Computed values

TiZr2Se6 (P-31m) | DFT-r2SCAN | calculated direct band gap 0.854 eV
Pd2Y2O5 (P42/m) | DFT-HSE06 | calculated direct band gap 3.240 eV